YSeO3F [P21/m], +1.5% uniaxial strain along [100]; evGW0@PBEsol; computed min. direct gap: 6.844 eV
Pb5S4Se [I4/mmm]; HISS; computed min. direct gap: 0.906 eV; hole eff. mass (directional harmonic avg.): 0.143 m_e
ordered Na0.75Li0.25HTe [P1, triclinic]; HSE; computed min. direct gap: 3.341 eV
SnZn4Se5 [Imm2], +1% biaxial strain in the (001) plane, other dimensions held; HSE; computed min. direct gap: 1.833 eV